DFT results

formula, space group, method, average distance from the Nb site to its 4 nearest neighbors [angstrom]
NbW3CN3, Cm, PBEsol, 2.110
AgNbO3 (silver niobate), C2/c, PBE, 1.882